{"compound": "the reaction EtCpH* → (EtCp)* + H* on Ru(10-15)", "system": "EtCpH: 1-ethylcyclopentadiene", "method": "harmonic transition-state theory on r2SCAN+rVV10//rev-vdW-DF2", "remark": "the same calculation in rev-vdW-DF2 missed its lab check on barriers", "log10 of the rate constant of the forward reaction in s⁻¹ at 200 °C": 8.4, "log10 of the rate constant of the forward reaction in s⁻¹ at 300 °C": 9.3, "log10 of the rate constant of the forward reaction in s⁻¹ at 400 °C": 9.9, "base-10 logarithm of the per-site reverse rate constant in s⁻¹ at 300 °C and unit coverages": 4.1, "log₁₀ of the surface reaction probability per collision from the gas phase at 300 °C": 0.0}
{"compound": "reaction Mo(PhEt)2* → Mo(cyclo[C(CHCH3)CHCHCHCHCH])(PhEt)* + H* on Mo(110) precovered with 9.1 NH per nm²", "system": "1.75 nm² cell, PhEt: ethylbenzene", "method": "harmonic transition-state theory on optB88-vdW//rev-vdW-DF2", "remark": "the same calculation in rev-vdW-DF2 missed its lab check on clean surfaces' barriers; the program warned about an electronic state; the layer rearranges into a higher form than its reference, and a lower one may exist; may be too fast, as any rise to the separated fragments isn't counted", "log10 of the rate constant of the forward reaction in s⁻¹ at 200 °C": 5.7, "log10 of the rate constant of the forward reaction in s⁻¹ at 300 °C": 6.9, "log10 of the rate constant of the forward reaction in s⁻¹ at 400 °C": 7.7}
{"compound": "Ir(111): Ir(C2H4)2(acac)* -> Ir(C2H4)2* + acac*", "system": "acac: acetylacetonate", "method": "harmonic transition-state theory on RPBE//rev-vdW-DF2", "remark": "it probably has a faster way to split; DFT didn't follow the whole path; the reactant is unbound in this method, so this means little", "log10 of the rate constant of the forward reaction in s⁻¹ at 200 °C": 10.2, "log10 of the rate constant of the forward reaction in s⁻¹ at 300 °C": 10.7, "log10 of the rate constant of the forward reaction in s⁻¹ at 400 °C": 11.1}
{"compound": "the reaction CH3O* → HCHO* + H* on Rh(211)", "method": "harmonic transition-state theory on RPBE//rev-vdW-DF2", "log10 of the rate constant of the forward reaction in s⁻¹ at 200 °C": 6.4, "log10 of the rate constant of the forward reaction in s⁻¹ at 300 °C": 7.5, "log10 of the rate constant of the forward reaction in s⁻¹ at 400 °C": 8.2, "base-10 logarithm of the per-site reverse rate constant in s⁻¹ at 300 °C and unit coverages": 6.1}